At the PBEsol on r²SCAN geometries level, Ta migration by the interstitial mechanism in RhSi in Pnma (axes b < a < c) (remark: not checked against measurements) shows an energy barrier for migration parallel to [010] of 1.39 eV, a 3D migration barrier of 1.76 eV, a formation energy of the highest transition state for Ta migration, referenced to bulk Ta of 5.33 eV, an energy of the true interstitial relative to the lowest-energy configuration, in which it occupies a host site of 0.67 eV and an Em for the direct interstitial mechanism, solute never residing on a host site of 0.72 eV.
At the harmonic transition-state theory on RPBE//rev-vdW-DF2 level, SiH3Cl* → SiH3* + Cl*, Co/Si-terminated CoSi(100), 0.6 iPr-dad nm⁻² precoverage (1.56 nm² cell, iPr-dad: 1,4-diisopropyl-1,4-diazabutadiene) (remark: it may split as it lands) shows a log10 of the forward rate constant in s⁻¹ at 200 °C of 7.6, a log10 of the forward rate constant in s⁻¹ at 300 °C of 8.5 and a log10 of the forward rate constant in s⁻¹ at 400 °C of 9.2.
According to r²SCAN+rVV10, the etch step (*N)2(*NH)Si(OH) + H2O(g) + H2O(g) → (*N)(*NH)Si(OH)2 + *NH + H2O(g) (H2O breaking the Si-N back bond (to *N), with a second H2O as the proton's relay) on NH2/NH-terminated a-Si3N4 (4.3 NH2 nm⁻², 4.3 NH nm⁻²) (Si center, neighbors before reaction O (1.64 Å), N (1.71 Å), N (1.79 Å) and N (1.86 Å), scission of the 1.86 Å bond, 1.16 nm² cell) (remark: one patch of a glass that a learned potential made; one site of one small amorphous model; the surface is metastable, as it has a lower form) has a computed HOMO–LUMO gap of the thin slab before the step, including surface states of 3.83 eV.
At the HSE06-D3(BJ)//r²SCAN+rVV10 level, the ligand transfer F* + SiBr4 → Br* + SiFBr3, which hands Br to a top Hf atom (originally bonded to 6 F) on HfF4 in amorphous form (A = 1.39 nm² per surface cell) (remark: r2SCAN+rVV10 missed its lab check on barriers; one site of one small amorphous model) shows an activation barrier relative to the adsorbed state of 0.73 eV, an energy of the TS referenced to the separated reactants of 0.07 eV, an activation energy of the reverse reaction, measured from the adsorbed products of 0.89 eV and an effective barrier including desorption, defined as the largest rise from any state to a later state of 0.73 eV.
At the r²SCAN+rVV10 level, one adsorbed Na atom on an Ag(111) substrate shows a nearest-neighbour distance to Ag at the preferred adsorption site of 2.99 Å, a zad − z_top(clean) at the lowest-energy site of 2.45 Å, a Bader charge at the lowest-energy site of 0.82 e, an absolute Hirshfeld spin moment of the adatom at its most stable site of 0.00 Bohr magnetons and a ΔE(hcp − fcc) of 0.000 eV.
At the r²SCAN with a full core hole level, an O atom (neighbours Zn at 1.92 Å (which has 4 O), Zn at 2.03 Å (4 O), In at 2.05 Å (4 O)) in amorphous In-Ga-Zn-O (In:Ga:Zn = 1:3:2) (melt-quench model no. 7, without defects, 1 eV smearing, energy calibration from the experimental ZnO peak position) (remark: such values missed their lab check; a learned potential made the glass) shows an oxygen K-edge photoabsorption onset (defined by σ reaching 0.25 Mb) of 531.32 eV, a center of gravity of the O K-edge absorption from 528 to 548 eV of 538.14 eV, a position of the 1st of 3 absorption peaks at the O K edge of 534.2 eV, an energy of the 2nd of 3 maxima in the oxygen K-edge X-ray absorption spectrum of 537.8 eV and an E_peak (O K-edge absorption, peak 3 of 3) of 544.8 eV.
According to r²SCAN+rVV10, the P-on-Cl defect in suspended monolayer β-ZrNCl (remark: such values missed their lab check) has an acceptor ionization energy (0/-) of 1.82 eV, a (0/-) acceptor level below the conduction band of 0.37 eV, a vacuum-referenced (0/-1) charge transition level of -5.13 eV, a (-/2-) double acceptor level above the valence band of 2.39 eV, a (-/2-) double acceptor level below the conduction band of -0.20 eV and a vacuum-referenced (-1/-2) charge transition level of -4.56 eV.
According to HSE06+D3(BJ)//r²SCAN+rVV10, a single Pt adatom on hydroxylated monoclinic HfO2(-111), with 2.3 terminal OH and 2.3 bridging OH per nm² (unreacted with the surface) (remark: the same calculation in r2SCAN+rVV10 missed its lab check) has an atomic binding energy to the surface, referenced to the atom in vacuum (positive if bound) of 3.52 eV.